[r²SCAN molecular dynamics] SiC (space group P63mc), recoiling C atom, 4H polytype, on one of the polytype's inequivalent sites, bonded to 4 Si, 192-atom cell at 0 K, kicked along [0.01 0.04 -0.05 1], 69° from pointing at a bonded neighbour, on a line that passes 0.1 Å from the Si atom 3.1 Å ahead, one trajectory after a recoil of 67.5 eV: distance of the struck atom from its site (at 24.01 fs) = 0.70 Å, distance of the struck atom from its site (at 35.81 fs) = 0.90 Å, distance of the struck atom from its site (at 53.39 fs) = 1.79 Å, distance of the struck atom from its site (at 80.73 fs) = 1.61 Å, distance of the struck atom from its site (at 121 fs) = 1.10 Å, distance of the struck atom from its site (at 181.81 fs) = 0.21 Å
[r²SCAN molecular dynamics] InGaAs2, recoiling In atom, CuAu-ordered zinc blende structure, bonded to 4 As, 144-atom cell at 0 K, kicked along [1 0.68 -0.52], 62° from pointing at a bonded neighbour, on a line that passes 1.3 Å from the As atom 4.7 Å ahead, one trajectory after a recoil of 10.9 eV: distance of the struck atom from its site (at 75.52 fs) = 2.66 Å, distance of the struck atom from its site (at 116.37 fs) = 3.33 Å, distance of the struck atom from its site (at 168.87 fs) = 3.78 Å, distance of the struck atom from its site (at 251.37 fs) = 4.18 Å, distance of the struck atom from its site (at 371.37 fs) = 4.43 Å, distance of the struck atom from its site (at 558.87 fs) = 5.18 Å
[r²SCAN molecular dynamics] BN (space group F-43m), PKA on the B sublattice, single 27.1 eV recoil event in a 184-atom cell at 0 K, 4-fold N coordination, launched ~3° from [110] and 38° from the vector to a bonded neighbour, initial line of flight passing 0.1 Å from the B atom 2.5 Å ahead: distance of the struck atom from its site (at 2.05 fs) = 0.44 Å, distance of the struck atom from its site (at 3.08 fs) = 0.65 Å, distance of the struck atom from its site (at 4.72 fs) = 0.94 Å, distance of the struck atom from its site (at 7.25 fs) = 1.31 Å, distance of the struck atom from its site (at 10.2 fs) = 1.63 Å, distance of the struck atom from its site (at 15.08 fs) = 1.98 Å